Calculated properties

formula & space group & experiment & method & result \\
\hline
wurtz-kesterite Li$_{2}$S$_{4}$SnZn & - & Li2S4SnZn (phase not stated): density 3.173 g/cm³ (calculated from X-ray cell) & r2SCAN & mass density 3.16 g/cm³; energy relative to competing phases -18 meV atom⁻¹; atomization energy per atom 3.52 eV per atom \\
Si$_{3}$Ta$_{4}$W & I4/mcm, tetragonal & - & r2SCAN & mass density 13.31 g/cm³; energy relative to competing phases 4 meV atom⁻¹; atomization energy per atom 7.30 eV per atom; DOS at E$_{F}$ 0.50 per eV per atom \\